DFT results

Crystal  Symmetry  Method  Remark  Highest optical phonon frequency at Γ [1/cm]
Mo8Ru  I4/mmm  PBEsol  without LO-TO splitting  249